First-principles data

Calculations on the vacancy–Zr complex (V_{O}–Zr_{Hf}) in m-hafnium(IV) oxide with HSE06 yield an association energy (positive if bound) for Fermi level at the host's own trapped hole's level of 0.03 eV, an association energy (positive if bound) for EF = Ev + Eg/2 of 0.03 eV, an association energy (positive if bound) for n-type limit, EF = Ec of 0.19 eV and an association energy (positive if bound) for neutral pair from neutral constituents of 0.07 eV.